Calculated properties

Crystal, Case, Theory, Remark, Initial-state Zn 1s core-level binding energy shift relative to the Zn average in the defect-free film [eV], Initial-state Zn 1s core-level binding energy shift relative to the same atom in the defect-free structure [eV]
a-InGaZnO₄, "Zn atom (bonded to 4 O; 2.04 Å from the defect) at an O vacancy holding one H (charge -1; as H on metal; the missing O was bonded to 2 Ga and 2 Zn; nearest metals Zn at 2.0 Å, Ga at 2.0 Å, Zn at 2.0 Å, Ga at 2.4 Å and Zn at 3.3 Å)", r²SCAN, "not checked against measurements; a learned potential made the glass; metals trap two of the electrons, and in HSE06 such forms are almost never as stable as charge +1; without the cell's charged background, about 0.2 eV higher per unit of positive charge; with the core hole its sign may differ", -0.33, -0.27
amorphous In-Ga-Zn oxide (In:Ga:Zn = 1:1:2), "Zn atom (bonded to 5 O; to 4 O without the defect; 2.55 Å from the defect) at interstitial H (charge -1; as a hydroxyl; nearest metals Zn at 2.5 Å, Zn at 2.6 Å, Ga at 2.9 Å, In at 3.4 Å and Ga at 3.5 Å)", r²SCAN, "not checked against measurements; a learned potential made the glass; metals trap two of the electrons, and in HSE06 such forms are almost never as stable as charge +1; without the cell's charged background, about 0.2 eV higher per unit of positive charge; with the core hole its sign may differ", 0.26, -0.37
amorphous In-Ga-Zn oxide (In:Ga:Zn = 2:1:2), "Zn atom (bonded to 4 O; 2.97 Å from the defect) at interstitial H (charge -1; as a hydroxyl; nearest metals In at 2.6 Å, In at 2.6 Å, Zn at 2.7 Å, Zn at 2.8 Å and Zn at 3.0 Å)", r²SCAN, "not checked against measurements; a learned potential made the glass; it may ionize in a larger cell; metals trap two of the electrons, and in HSE06 such forms are almost never as stable as charge +1; includes a lasting rearrangement of the glass; without the cell's charged background, about 0.2 eV higher per unit of positive charge; with the core hole its sign may differ", -0.03, -0.14
a-In–Ga–Zn–O with cation ratio In:Ga:Zn = 5:1:6, "Zn atom (bonded to 5 O; to 4 O without the defect; 3.67 Å from the defect) at an O vacancy (charge 0; the missing O was bonded to 4 In; nearest metals In at 1.5 Å, In at 2.1 Å, In at 2.2 Å, In at 2.6 Å and Zn at 3.7 Å)", r²SCAN, not checked against measurements; a learned potential made the glass; with the core hole its sign may differ, -0.01, -0.09
amorphous InZnO_x (In/Zn = 1/3), "Zn atom (neighbours O at 1.87, 1.87 and 1.89 Å; nearest metal Zn at 3.10 Å; 2.71 Å from the defect) at an O vacancy (charge +2; the missing O was bonded to 1 In and 3 Zn; nearest metals Zn at 2.0 Å, Zn at 2.3 Å, In at 2.6 Å, Zn at 2.7 Å and Zn at 3.3 Å)", r²SCAN, "not checked against measurements; a learned potential made the glass; without the cell's charged background, about 0.2 eV higher per unit of positive charge; with the core hole its sign may differ", 0.38, 0.53
a-In–Ga–Zn–O with cation ratio In:Ga:Zn = 3:1:2, "Zn atom (bonded to 5 O; 3.74 Å from the defect) at an O vacancy (charge 0; the missing O was bonded to 3 In; nearest metals In at 1.8 Å, In at 1.8 Å, In at 2.1 Å, Ga at 3.6 Å and Zn at 3.7 Å)", r²SCAN, not checked against measurements; a learned potential made the glass; with the core hole its sign may differ, -0.49, -0.06
amorphous InZnO_x (In/Zn = 1/1), "Zn atom (bonded to 4 O; 3.00 Å from the defect) at interstitial H (charge -1; as H on metal; nearest metals Zn at 1.8 Å, In at 1.9 Å, Zn at 2.0 Å, Zn at 3.0 Å and In at 3.1 Å)", r²SCAN, "not checked against measurements; a learned potential made the glass; it may ionize in a larger cell; usually not the lowest form at this charge; without the cell's charged background, about 0.2 eV higher per unit of positive charge; with the core hole its sign may differ", -0.24, 0.01
amorphous In-Ga-Zn oxide (In:Ga:Zn = 2:1:1), "Zn atom (bonded to 4 O and 1 H; to 5 O without the defect; 2.16 Å from the defect) at an O vacancy holding one H (charge +1; as H on metal; the missing O was bonded to 2 In, 1 Ga and 1 Zn; nearest metals In at 2.1 Å, Zn at 2.2 Å, In at 2.2 Å, Ga at 2.5 Å and Zn at 3.0 Å)", r²SCAN, "not checked against measurements; a learned potential made the glass; without the cell's charged background, about 0.2 eV higher per unit of positive charge; with the core hole its sign may differ", 0.26, 0.34
amorphous In-Zn oxide (In:Zn = 1:2), "Zn atom (bonded to 5 O; 3.74 Å from the defect) at an O vacancy holding one H (charge +1; as H on metal; the missing O was bonded to 2 In and 2 Zn; nearest metals Zn at 1.9 Å, In at 2.1 Å, In at 2.3 Å, Zn at 2.9 Å and Zn at 3.5 Å)", r²SCAN, "not checked against measurements; a learned potential made the glass; without the cell's charged background, about 0.2 eV higher per unit of positive charge; with the core hole its sign may differ", -0.05, 0.06
a-In–Ga–Zn–O with cation ratio In:Ga:Zn = 1:1:4, "Zn atom (bonded to 4 O; 2.23 Å from the defect) at interstitial H (charge -1; as a hydroxyl; nearest metals Zn at 2.2 Å, Zn at 2.7 Å, In at 2.7 Å, Zn at 2.7 Å and Zn at 2.8 Å)", r²SCAN, "not checked against measurements; a learned potential made the glass; it may ionize in a larger cell; metals trap two of the electrons, and in HSE06 such forms are almost never as stable as charge +1; without the cell's charged background, about 0.2 eV higher per unit of positive charge; with the core hole its sign may differ", 0.21, 0.29
amorphous GaZnO_x (Ga/Zn = 1/2), "Zn atom (bonded to 4 O; 3.32 Å from the defect) at an O vacancy holding one H (charge -1; as H on metal; the missing O was bonded to 4 Zn; nearest metals Zn at 1.6 Å, Zn at 1.8 Å, Zn at 1.9 Å, Zn at 2.1 Å and Zn at 2.9 Å)", r²SCAN, "not checked against measurements; a learned potential made the glass; it may ionize in a larger cell; metals trap two of the electrons, and in HSE06 such forms are almost never as stable as charge +1; without the cell's charged background, about 0.2 eV higher per unit of positive charge; with the core hole its sign may differ", 0.04, -0.13
amorphous In-Ga-Zn oxide (In:Ga:Zn = 2:1:3), "Zn atom (bonded to 5 O; to 4 O without the defect; 2.46 Å from the defect) at interstitial H (charge -1; as a hydroxyl; nearest metals Ga at 2.4 Å, Zn at 2.5 Å, Zn at 2.5 Å, In at 2.5 Å and Zn at 2.6 Å)", r²SCAN, "not checked against measurements; a learned potential made the glass; it may ionize in a larger cell; metals trap two of the electrons, and in HSE06 such forms are almost never as stable as charge +1; includes a lasting rearrangement of the glass; without the cell's charged background, about 0.2 eV higher per unit of positive charge; with the core hole its sign may differ", -0.48, -0.23
a-In–Ga–Zn–O with cation ratio In:Ga:Zn = 1:3:6, "Zn atom (bonded to 4 O; 3.87 Å from the defect) at an O vacancy holding two H (charge +2; as one H on metal and a hydroxyl; the missing O was bonded to 1 Ga and 3 Zn; nearest metals Ga at 1.7 Å, Zn at 2.0 Å, Zn at 2.1 Å, Zn at 2.4 Å and Ga at 3.3 Å)", r²SCAN, "not checked against measurements; a learned potential made the glass; includes a lasting rearrangement of the glass; without the cell's charged background, about 0.2 eV higher per unit of positive charge; with the core hole its sign may differ", 0.37, 0.08
a-In–Ga–Zn–O with cation ratio In:Ga:Zn = 1:3:2, "Zn atom (bonded to 4 O; 2.50 Å from the defect) at interstitial H (charge -1; as a hydroxyl; nearest metals Ga at 2.4 Å, Zn at 2.5 Å, Zn at 2.5 Å, Zn at 2.7 Å and Ga at 2.7 Å)", r²SCAN, "not checked against measurements; a learned potential made the glass; metals trap two of the electrons, and in HSE06 such forms are almost never as stable as charge +1; includes a lasting rearrangement of the glass; without the cell's charged background, about 0.2 eV higher per unit of positive charge; with the core hole its sign may differ", -0.08, -0.17
a-In–Ga–Zn–O with cation ratio In:Ga:Zn = 4:2:3, "Zn atom (bonded to 5 O; 2.26 Å from the defect) at interstitial H (charge +1; as a hydroxyl; nearest metals Zn at 2.3 Å, Zn at 2.4 Å, Zn at 2.4 Å, In at 2.5 Å and Ga at 3.0 Å)", r²SCAN, "not checked against measurements; a learned potential made the glass; without the cell's charged background, about 0.2 eV higher per unit of positive charge; with the core hole its sign may differ", -0.21, 0.32
amorphous Ga-Zn oxide (Ga:Zn = 1:5), "Zn atom (bonded to 5 O; 3.25 Å from the defect) at interstitial H (charge +1; as a hydroxyl; nearest metals Zn at 2.4 Å, Zn at 2.4 Å, Zn at 2.6 Å, Zn at 2.8 Å and Zn at 2.8 Å)", r²SCAN, "not checked against measurements; a learned potential made the glass; includes a lasting rearrangement of the glass; without the cell's charged background, about 0.2 eV higher per unit of positive charge; with the core hole its sign may differ", -0.17, -0.05